Calculated properties

Calculations on Sr₂HfZrO₆ (Fm3̄m, #225) with PBE (remark: doubtful: it includes the strain energy of another functional's geometry) yield an energy relative to the Pmna structure of 34.88 meV/atom.